First-principles data

We ran r2SCAN meta-GGA on Ti2Pd2GaBi in I-42d and found that its average volume per atom is 19.2 Å³ per atom.
When Ba8Pt3Pd2 in C2/m is calculated with DFT (PBEsol), the average volume per atom is 38.1 Å³ per atom.
When Ca3ZnIn4N4 in I4mm is calculated with DFT (PBEsol), the average volume per atom is 17.2 Å³ per atom.
We ran PET-MAD-S 1.6 (machine-learned potential) on Pb3Te2Br2 in P-1 and found that its average volume per atom is 38.8 Å³ per atom.
We ran r2SCAN meta-GGA on Ta2MoMnRu2 in I4mm and found that its average volume per atom is 14.9 Å³ per atom.
We ran r2SCAN meta-GGA on Zr8Pd5Pt3Sn2Ge2Si4 in Cm and found that its average volume per atom is 19.6 Å³ per atom.
We ran PET-MAD-S 1.6 (machine-learned potential) on ordered Zn0.5Cd1.5GePbAs4 in C2 and found that its average volume per atom is 26.7 Å³ per atom.
We ran DFT (PBEsol) on InSn in P-6m2 and found that its average volume per atom is 26.0 Å³ per atom.
When Al2Si2SO5 in Cm is calculated with SevenNet-l3i5 (machine-learned potential), the average volume per atom is 12.2 Å³ per atom.
We ran r2SCAN meta-GGA on Hf4Ta3MoNb4 in I4mm and found that its average volume per atom is 19.1 Å³ per atom.
When Cs2MgCrH6 in P-3m1 is calculated with r2SCAN meta-GGA, the average volume per atom is 17.6 Å³ per atom.
When Ti2Co3NiAl10 in Amm2 is calculated with r2SCAN+rVV10, the average volume per atom is 13.5 Å³ per atom.
When rhombohedral calcium uranate is calculated with r2SCAN meta-GGA, the average volume per atom is 12.7 Å³ per atom.
We ran DFT (PBEsol) on Hf4Ir4Co4ZnIn3 in P-43m and found that its average volume per atom is 15.4 Å³ per atom.
When Be3HgMg2Te6 in Cm is calculated with r2SCAN meta-GGA, the average volume per atom is 28.2 Å³ per atom.
When Cd4OSe2S in Pc is calculated with HSE06 hybrid DFT, the average volume per atom is 24.5 Å³ per atom.
We ran DFT (PBEsol) on Mn2FeRuNi2Ga2 in P-4m2 and found that its average volume per atom is 11.9 Å³ per atom.
When ordered Cd0.5Zn0.5SiAs2 in I-4 is calculated with r2SCAN meta-GGA, the average volume per atom is 22.7 Å³ per atom.
We ran r2SCAN meta-GGA on Ti3NiAl6 in Amm2 and found that its average volume per atom is 15.2 Å³ per atom.
We ran PET-OMAD-S (machine-learned potential) on Y3Sc3C2 in C2 and found that its average volume per atom is 21.6 Å³ per atom.
We ran PET-OMAD-S (machine-learned potential) on MgAlInTe4 in Ama2 and found that its average volume per atom is 32.8 Å³ per atom.
When Mn2GaGe in I4mm is calculated with DFT (PBEsol), the average volume per atom is 13.1 Å³ per atom.
We ran DFT (PBEsol) on Na2AlBS4 in C2 and found that its average volume per atom is 19.2 Å³ per atom.
When InAl2Ga2BP6 in Cm is calculated with DFT (PBEsol), the average volume per atom is 19.5 Å³ per atom.
We ran r2SCAN meta-GGA on Cu2ZnHfS4 in P-42m and found that its average volume per atom is 19.8 Å³ per atom.
We ran r2SCAN meta-GGA on InGa2BAs4 in R3m and found that its average volume per atom is 21.9 Å³ per atom.
We ran SevenNet-0 (machine-learned potential) on ordered CdS0.75Se0.25 in C2/m and found that its average volume per atom is 21.6 Å³ per atom.
We ran r2SCAN meta-GGA on SrCuGe in I41md and found that its average volume per atom is 22.9 Å³ per atom.
When Sc4RuCu in P4/mmm is calculated with SevenNet-0 (machine-learned potential), the average volume per atom is 19.9 Å³ per atom.
We ran HSE06 hybrid DFT on Sr3TaN3 in Cmcm and found that its average volume per atom is 20.1 Å³ per atom.
We ran DFT (PBEsol) on Cd2ZnSSe2 in Cmc21 and found that its average volume per atom is 24.8 Å³ per atom.
We ran DFT (PBEsol) on CaIrNiP2 in I-4m2 and found that its average volume per atom is 14.8 Å³ per atom.